crystal  symmetry  functional  remark  result
BeCu2S4Si  Aem2, #39  DFT-HSE06  -  volume per atom 17 Å³/atom
Na2S2SbScSe2  P2/m, #10  DFT (LDA)  -  effective mass of electrons 0.77 mₑ
Ag2Cs3I  P4/mmm, #123  DFT (LDA)  doubtful: it relaxed to a cell whose proportions differ from the given one's by over 8%; without LO-TO splitting  highest Γ-point phonon frequency 93 cm^-1
Hf2ZrN  Cmmm  HSE12s  -  calculated energy band gap 0.0 eV